DFT results

DFT (PBE) run on L12 Ni3Pt(111), 6.3 Å slab finished: mean distance to the nearest neighbour = 2.541 Å, distance between the film's outermost nuclei = 4.207 Å, shortest distance between two atoms = 2.526 Å
MACE-MPA-0 (machine-learned potential) run on monoclinic Bi2Sb2Se3Te3 (space group C2/m, #12) finished: shear modulus (Hill average) = 12.44 GPa, Young's modulus (Hill average) = 31.40 GPa, Poisson's ratio (Hill average) = 0.262, longitudinal speed of sound in a polycrystal = 2.439 km/s, transverse speed of sound in a polycrystal = 1.385 km/s, elastic Debye temperature = 143.2 K
PET-OMat-S (machine-learned potential) run on BaMg2PbSb (space group Pmm2) (remark: doubtful: the cell and its end members may not have kept one structure) finished: energy of mixing from BaMg2Pb2 and BaMg2Sb2 in the P4/nmm structure = -0.599 meV/atom
GLLB-SC run on ZnSiN2 (space group R3m) finished: electron effective mass = 0.26 m_e
DFT (PBEsol) run on AgCu7O4 (space group C2/m) finished: lattice constant a = 6.352 Å, lattice constant b = 5.754 Å, lattice constant c = 8.742 Å
HSE06 hybrid DFT run on CdI2-type MgI2 (space group P-3m1, #164) finished: calculated band gap = 4.48 eV
DFT (PBE) run on orthorhombic PdAuIn8 (space group C222, #21) finished: formation energy = -0.16 eV/atom
r2SCAN meta-GGA run on monoclinic Ag2CuSn (space group P21/m, #11), at a (001) biaxial strain of -1.2%, indices referred to the ordered structure's axes finished: density of states within about 0.4 eV of the Fermi level = 0.248 states/eV per atom
HSEsol run on InGaTe2, 2D sheet (remark: doubtful) finished: ionization potential = 5.89 eV
HSE06@PBE run on hexagonal LiZnSb(11-20) (space group P63mc, #186), 6.5 Å slab finished: ionization potential = 4.66 eV
DFT (PBE) run on WSiC2 (space group R3m), Al substituting for Si, 1 in 7 finished: density of states within about 0.4 eV of the Fermi level = 0.371 states/eV per atom
DFT (PBEsol) run on InGaZnO4 (space group R3m), neutral In-on-Ga antisite, 28-atom cell, from the pure elements finished: formation energy = 1.39 eV